r2SCAN0 predicts that MgHfNb6O11 (space group P21/m) has a volume per atom of 13 Å3/atom.